When Cd1 Hg3 S4 (space group R3m, rhombohedral) is calculated with SevenNet-l3i5 (machine-learned potential), the volume is 26.9 Å³/atom.
We ran HSE06 hybrid DFT on digallium pentatelluride (space group I4/m, tetragonal) (uniaxial strain ε = +2% along [100]) and found that its lattice constant c is 6.897 Å, its density is 5.555 g/cm³, its mean distance to the nearest neighbour is 2.699 Å, its shortest distance from Te to its first shell of neighbours is 2.647 Å and its longest distance from Te to its first shell of neighbours is 3.024 Å. In experiments on unstrained Ga2Te5 (tetragonal, I4/m), a = 7.913, c = 6.848 Å and the density is 5.85 g/cm³ (single crystal, directly measured density).
When Nb1 W7 (space group P4/mmm, tetragonal) (at a pressure of 16 GPa) is calculated with r2SCAN meta-GGA, the volume is 15.3 Å³/atom.
We ran r2SCAN+rVV10 on C2 Ge1 Si1 (space group R3m, rhombohedral) and found that its lattice constant a is 2.895 Å, its lattice constant c is 39.64 Å, its density is 4.320 g/cm³, its mean distance to the nearest neighbour is 1.848 Å, its shortest distance from C to its first shell of neighbours is 1.540 Å and its longest distance from C to its first shell of neighbours is 1.850 Å.
When Cd3Dy (space group I4/mmm) is calculated with DFT (PBEsol), the density of states within about 0.4 eV of the Fermi level is 1.643 states/eV per atom.
We ran HSE06 hybrid DFT on Al1 Cu1 Ni2 (space group P4/mmm, tetragonal) and found that its bulk modulus is 175 GPa.
When La3 Mg2 Sn1 (space group Cmmm, orthorhombic) (uniaxial strain ε = +2.4% along [010]) is calculated with DFT (PBEsol), the density of states within about 0.2 eV of the Fermi level is 0.959 states/eV per atom, the energy relative to the unstrained cell is 1.657 meV/atom and the uniaxial stress, positive in tension is 0.771 GPa.
We ran HSE06 hybrid DFT on Ba3 O8 Rh2 Sr1 (space group P3̄m1, trigonal) and found that its largest spin moment on one atom is 0.593 μB.
When Ba2 Hf3 O9 Sr1 (space group P4/mmm, tetragonal) (at a pressure of 1.5 GPa) is calculated with GLLB-SC, the computed smallest direct gap is 6.838 eV.
When Ag2 Li2 S4 Ti1 (space group I4̄2m, tetragonal) is calculated with DFT-LDA, the hole mass (harmonic mean over directions) is 0.986 m_e.
We ran revTPSS on Ba1 O6 Pb1 Ti2 (space group Amm2, orthorhombic) and found that its computed band gap is 1.71 eV.
When Co4 Ta1 W1 (space group P3̄m1, trigonal) is calculated with DFT (PBEsol) (remark: doubtful: the cells may be in different spin or electronic states, so their differences needn't come from the stated change), the Young's modulus (Hill average) is 341.4 GPa.
When Al1 Ga1 Nb6 (space group Amm2, orthorhombic) is calculated with DFT (PBEsol), the reflectance at 589 nm is 59.43 %, the refractive index at 589 nm is 3.624, the extinction coefficient at 589 nm is 3.788, the refractive index at 193 nm is 1.446 and the extinction coefficient at 193 nm is 2.435.
We ran r2SCAN meta-GGA on F6 In1 Sb1 (space group R3̄, rhombohedral) ((0001) in-plane biaxial strain of -1.5%) and found that its computed band gap is 3.58 eV.
When Au8 Pt1 (space group I4/mmm, tetragonal) is calculated with r2SCAN meta-GGA, the lattice constant a is 8.705 Å, the lattice constant c is 4.096 Å, the density is 18.95 g/cm³ and the mean distance to the nearest neighbour is 2.882 Å.
We ran r2SCAN meta-GGA on Co1 Pd2 Rh2 (space group I4/mmm, tetragonal) (keeping the CoPt₂Pd₂ lattice) and found that its density of states within about 0.2 eV of the Fermi level is 0.997 states/eV per atom, its spin polarisation near the Fermi level is -49.48 % and its largest spin moment on one atom is 2.234 μB.